First-principles data

crystal & space group & functional & mixing energy relative to Fr2KI3 and Fr2KCl3 in the P-3m1 structure [meV atom⁻¹] \\
\hline
Fr4K2I3Cl3 & P-3m1 & HSE & 13.66 \\